Computed values

DD-r2SCAN run on cuprite (cuprous oxide), Ni interstitial, in the lowest form on its migration path (remark: a rival form or path lies close; not checked against measurements) finished: relaxation volume in charge state 0 = 3.9 Å^3
r²SCAN run on Ta₅N₆ in P6₃/mcm, C trapped at a vacancy of Ta, the lowest of the inequivalent Ta sites, C next to 1 N, host N/Ta displaced off the lattice sites (remark: the real crystal is probably full of vacancies, unlike this ideal one; rough, from a coarse k-mesh) finished: relaxation volume = 5.8 Å^3
DD-r2SCAN run on bixbyite indium oxide in Ia-3, complex formed by In-site Ti and O-site C, in its lowest form at each charge (remark: not checked against measurements) finished: V_rel (q = +1, EF = VBM) = -2.7 Å^3, Ω_rel for q = +1 with EF at the conduction-band minimum = 3.0 Å^3, minimum dE_f/dε over defect orientations for biaxial tensile strain in the (001) plane, q = +1, EF at the VBM = -26 meV/%, max. slope of formation energy vs. (001) biaxial tensile strain across orientational variants of the defect, q = +1, EF = VBM = 103 meV/%, minimum ∂E_form/∂ε over orientations, uniaxial tension along [110] with lateral relaxation, charge state +1, Fermi level at Ev = -26 meV/%, max ∂E_form/∂ε for [110] uniaxial stress, tension positive, maximum taken over orientations, charge state q = +1, εF = VBM = 64 meV/%
r²SCAN run on Mo₂C (dimolybdenum carbide) in Pbcn, B interstitial, most stable site, B next to 6 Mo and 2 C (remark: rough, from a coarse k-mesh) finished: relaxation volume = 6.5 Å^3
DD-r2SCAN run on 4H-silicon carbide in P6₃mc, complex formed by Si-site Sc and Si-site Ga, in its lowest form at each charge (remark: not checked against measurements) finished: V_rel (q = -1, EF = VBM) = 13.5 Å^3, Ω_rel for q = -1 with EF at the conduction-band minimum = 13.0 Å^3, slope of defect formation energy vs. (001) biaxial tensile strain, charge state -1, Fermi level at VBM = -402 meV/%, minimum ∂E_form/∂ε over orientations, uniaxial tension along [100] with lateral relaxation, charge state -1, Fermi level at Ev = -167 meV/%, max ∂E_form/∂ε for [100] uniaxial stress, tension positive, maximum taken over orientations, charge state q = -1, εF = VBM = -157 meV/%
HSE06 run on α-gallium nitride, complex formed by a N-site vacancy and Ga-site In, in its lowest form at each charge (remark: not checked against measurements) finished: V_rel (q = +1, EF = VBM) = 4.8 Å^3, Ω_rel for q = +1 with EF at the conduction-band minimum = 10.9 Å^3, slope of defect formation energy vs. (001) biaxial tensile strain, charge state +1, Fermi level at VBM = -93 meV/%, minimum ∂E_form/∂ε over orientations, uniaxial tension along [100] with lateral relaxation, charge state +1, Fermi level at Ev = -54 meV/%, max ∂E_form/∂ε for [100] uniaxial stress, tension positive, maximum taken over orientations, charge state q = +1, εF = VBM = -20 meV/%
HSE06 run on theta-alumina, Zn interstitial, in the lowest form on its migration path (remark: not checked against measurements) finished: V_rel (q = +2, EF = VBM) = 14.2 Å^3, Ω_rel for q = +2 with EF at the conduction-band minimum = 28.8 Å^3
DD-r2SCAN run on ordered Hf₀.₅Zr₀.₅O₂ in Pc, complex formed by Hf-site W and Hf-site Sc, an ordered alloy, in its lowest form at each charge (remark: not checked against measurements) finished: relaxation volume in charge state 0 = -3.9 Å^3
r²SCAN run on Ti₅Si₃ (pentatitanium trisilicide) in P6₃/mcm, Br trapped at a vacancy of Si, Br next to 9 Ti and 2 Si (remark: rough, from a coarse k-mesh) finished: relaxation volume = 2.1 Å^3
GGA-PBEsol run on cubic diamond (carbon), Ru interstitial, in the lowest form on its migration path (remark: a rival form or path lies close; the same calculation in r2SCAN missed its lab check) finished: relaxation volume in charge state 0 = 21.7 Å^3
r²SCAN run on diamond-cubic germanium in Fd-3m, Pd at a substitutional site, in its lowest form at each charge (remark: the spin is unsure) finished: relaxation volume in charge state 0 = -1.3 Å^3, biaxial strain coefficient of the defect formation energy ((001) plane, tensile positive), lowest value over all orientations, charge state 0 = -59 meV/%, biaxial strain coefficient of the defect formation energy ((001) plane, tensile positive), highest value over all orientations, charge state 0 = 140 meV/%, lowest slope of formation energy vs. tensile strain among defect orientations, uniaxial stress along [110], charge 0 = -29 meV/%, dE_f/dε for uniaxial stress ∥ [110] (ε > 0 in tension, q = 0, max. over orientations) = 69 meV/%
HSE06 run on periclase (magnesium oxide), Sb interstitial, in the lowest form on its migration path (remark: not checked against measurements) finished: V_rel (q = -1, EF = VBM) = 53.0 Å^3, Ω_rel for q = -1 with EF at the conduction-band minimum = 42.6 Å^3
r²SCAN run on diamond cubic silicon in Fd-3m, complex formed by Bi at a substitutional site and Au at a substitutional site, in its lowest form at each charge finished: V_rel (q = -1, EF = VBM) = 18.9 Å^3, Ω_rel for q = -1 with EF at the conduction-band minimum = 21.8 Å^3, minimum dE_f/dε over defect orientations for biaxial tensile strain in the (001) plane, q = -1, EF at the VBM = -182 meV/%, max. slope of formation energy vs. (001) biaxial tensile strain across orientational variants of the defect, q = -1, EF = VBM = -126 meV/%, minimum ∂E_form/∂ε over orientations, uniaxial tension along [110] with lateral relaxation, charge state -1, Fermi level at Ev = -114 meV/%, max ∂E_form/∂ε for [110] uniaxial stress, tension positive, maximum taken over orientations, charge state q = -1, εF = VBM = -36 meV/%
DD-r2SCAN run on β-Ga2O3 in C2/m, Ca on Ga's site next to Si on Ga's site, in its lowest form at each charge (remark: not checked against measurements) finished: relaxation volume in charge state 0 = 7.7 Å^3, strain derivative of the formation energy in charge state 0 under tensile biaxial strain in the (001) plane = -179 meV/%, dE_f/dε (uniaxial stress ∥ [100], tensile ε > 0, q = 0) = -50 meV/%
HSE06 run on rutile germanium dioxide, complex formed by a Ge-site vacancy and Ge-site Sb, in its lowest form at each charge (remark: not checked against measurements) finished: V_rel (q = -3, EF = VBM) = 14.0 Å^3, Ω_rel for q = -3 with EF at the conduction-band minimum = -11.4 Å^3, slope of defect formation energy vs. (001) biaxial tensile strain, charge state -3, Fermi level at VBM = -359 meV/%, strain coefficient of the formation energy for uniaxial stress along [100], tension positive, charge state q = -3, EF = VBM = -99 meV/%
r²SCAN run on wurtzite zinc oxide in P6₃mc, complex formed by Zn-site Si and Zn-site Ag, in its lowest form at each charge (remark: not checked against measurements) finished: V_rel (q = +1, EF = VBM) = 5.8 Å^3, Ω_rel for q = +1 with EF at the conduction-band minimum = 7.4 Å^3, slope of defect formation energy vs. (001) biaxial tensile strain, charge state +1, Fermi level at VBM = -76 meV/%, minimum ∂E_form/∂ε over orientations, uniaxial tension along [100] with lateral relaxation, charge state +1, Fermi level at Ev = -39 meV/%, max ∂E_form/∂ε for [100] uniaxial stress, tension positive, maximum taken over orientations, charge state q = +1, εF = VBM = -9 meV/%
HSE06 run on rutile tin dioxide in P4₂/mnm, vanadium interstitial, in the lowest form on its migration path (remark: not checked against measurements) finished: V_rel (q = +4, EF = VBM) = 12.0 Å^3, Ω_rel for q = +4 with EF at the conduction-band minimum = 47.2 Å^3
HSE06 run on monoclinic hafnium oxide in P2₁/c, complex formed by Hf-site Ta and Hf-site La, in its lowest form at each charge (remark: not checked against measurements) finished: relaxation volume in charge state 0 = 10.2 Å^3, strain derivative of the formation energy in charge state 0 under tensile biaxial strain in the (001) plane = -181 meV/%, dE_f/dε (uniaxial stress ∥ [100], tensile ε > 0, q = 0) = -65 meV/%
r²SCAN run on w-aluminum nitride, complex formed by Al-site Y and Al-site Ti, in its lowest form at each charge (remark: not checked against measurements) finished: V_rel (q = -1, EF = VBM) = 18.5 Å^3, Ω_rel for q = -1 with EF at the conduction-band minimum = 11.8 Å^3, slope of defect formation energy vs. (001) biaxial tensile strain, charge state -1, Fermi level at VBM = -649 meV/%, minimum ∂E_form/∂ε over orientations, uniaxial tension along [100] with lateral relaxation, charge state -1, Fermi level at Ev = -234 meV/%, max ∂E_form/∂ε for [100] uniaxial stress, tension positive, maximum taken over orientations, charge state q = -1, εF = VBM = -230 meV/%
DD-r2SCAN run on alpha-quartz silica, complex formed by Si-site Al and Si-site Al, in its lowest form at each charge (remark: not checked against measurements) finished: V_rel (q = +1, EF = VBM) = 16.1 Å^3, Ω_rel for q = +1 with EF at the conduction-band minimum = 36.8 Å^3
GGA-PBEsol run on zinc-blende GaP in F-43m, interstitial Zn, in the lowest form on its migration path (remark: a rival form or path lies close; not checked against measurements) finished: relaxation volume in charge state 0 = 15.6 Å^3
r²SCAN run on monoclinic zirconia, complex formed by Zr-site Mg and O-site C, in its lowest form at each charge (remark: not checked against measurements) finished: V_rel (q = +4, EF = VBM) = 10.0 Å^3, Ω_rel for q = +4 with EF at the conduction-band minimum = 10.5 Å^3, slope of defect formation energy vs. (001) biaxial tensile strain, charge state +4, Fermi level at VBM = -72 meV/%, strain coefficient of the formation energy for uniaxial stress along [100], tension positive, charge state q = +4, EF = VBM = 52 meV/%
DD-r2SCAN run on zinc-blende ZnSe, Se-site As, in its lowest form at each charge (remark: the spin is unsure; not checked against measurements) finished: V_rel (q = +1, EF = VBM) = 18.3 Å^3, Ω_rel for q = +1 with EF at the conduction-band minimum = 29.5 Å^3, minimum dE_f/dε over defect orientations for biaxial tensile strain in the (001) plane, q = +1, EF at the VBM = -104 meV/%, max. slope of formation energy vs. (001) biaxial tensile strain across orientational variants of the defect, q = +1, EF = VBM = 19 meV/%, minimum ∂E_form/∂ε over orientations, uniaxial tension along [110] with lateral relaxation, charge state +1, Fermi level at Ev = -54 meV/%, max ∂E_form/∂ε for [110] uniaxial stress, tension positive, maximum taken over orientations, charge state q = +1, εF = VBM = 44 meV/%
r²SCAN run on Al₃Ni₂ in P-3m1, Sᵢ migration, at rest S takes a site of Ni and pushes that atom out, at the highest saddle for diffusion in three dimensions, S next to 5 Al, host Ni displaced off the lattice sites (remark: rough, from a coarse k-mesh) finished: relaxation volume = 17.2 Å^3
r²SCAN run on sphalerite-type cadmium telluride, complex formed by a Cd-site vacancy and Te-site As, in its lowest form at each charge (remark: not checked against measurements) finished: V_rel (q = -2, EF = VBM) = -34.2 Å^3, Ω_rel for q = -2 with EF at the conduction-band minimum = -59.8 Å^3, slope of defect formation energy vs. (001) biaxial tensile strain, charge state -2, Fermi level at VBM = 56 meV/%, minimum ∂E_form/∂ε over orientations, uniaxial tension along [110] with lateral relaxation, charge state -2, Fermi level at Ev = 23 meV/%, max ∂E_form/∂ε for [110] uniaxial stress, tension positive, maximum taken over orientations, charge state q = -2, εF = VBM = 34 meV/%
r²SCAN run on Mo3Si in Pm-3n, C migration by the interstitial mechanism, at the highest saddle for diffusion in three dimensions, C next to 4 Mo and 1 Si (remark: rough, from a coarse k-mesh) finished: relaxation volume = 9.8 Å^3
RPBE run on Ni (nickel) in Fm-3m, I interstitial, ferromagnetic, most stable site, I takes a site of Ni and pushes that atom out, I next to 12 Ni, host Ni displaced off the lattice sites (remark: rough, from a coarse k-mesh) finished: relaxation volume = 32.3 Å^3
HSE06 run on zinc-blende gallium antimonide, Ga-site vacancy, in its lowest form at each charge (remark: not checked against measurements) finished: V_rel (q = -2, EF = VBM) = -22.2 Å^3, Ω_rel for q = -2 with EF at the conduction-band minimum = -71.2 Å^3, slope of defect formation energy vs. (001) biaxial tensile strain, charge state -2, Fermi level at VBM = 86 meV/%, minimum ∂E_form/∂ε over orientations, uniaxial tension along [110] with lateral relaxation, charge state -2, Fermi level at Ev = 19 meV/%, max ∂E_form/∂ε for [110] uniaxial stress, tension positive, maximum taken over orientations, charge state q = -2, εF = VBM = 64 meV/%
DD-r2SCAN run on HfSiO₄ (hafnium silicate) in I4₁/amd, complex formed by the H interstitial and Hf-site Ti, in its lowest form at each charge (remark: not checked against measurements) finished: V_rel (q = +1, EF = VBM) = -4.3 Å^3, Ω_rel for q = +1 with EF at the conduction-band minimum = -0.4 Å^3, slope of defect formation energy vs. (001) biaxial tensile strain, charge state +1, Fermi level at VBM = 98 meV/%, minimum ∂E_form/∂ε over orientations, uniaxial tension along [100] with lateral relaxation, charge state +1, Fermi level at Ev = 2 meV/%, max ∂E_form/∂ε for [100] uniaxial stress, tension positive, maximum taken over orientations, charge state q = +1, εF = VBM = 90 meV/%
RPBE run on hcp cobalt, complex formed by a single vacancy and Ga at a substitutional site, in the lowest form on its migration path (remark: a rival form or path lies close; this method missed its lab check) finished: relaxation volume = -0.4 Å^3
RPBE run on face-centered cubic platinum, P at a substitutional site (remark: the same calculation in PBEsol missed its lab check) finished: relaxation volume = 1.0 Å^3, formation energy sensitivity to equibiaxial tensile strain in the (111) plane, ∂E_form/∂ε = -10 meV/%, lowest slope of formation energy vs. tensile strain among defect orientations, uniaxial stress along [100] = -27 meV/%, dE_f/dε for uniaxial stress ∥ [100] (ε > 0 in tension, max. over orientations) = 10 meV/%
DD-r2SCAN run on cubic aluminum arsenide, Al-site Fe, in its lowest form at each charge (remark: not checked against measurements) finished: relaxation volume in charge state 0 = -0.1 Å^3, strain derivative of the formation energy in charge state 0 under tensile biaxial strain in the (001) plane = 1 meV/%, dE_f/dε (uniaxial stress ∥ [110], tensile ε > 0, q = 0) = 0 meV/%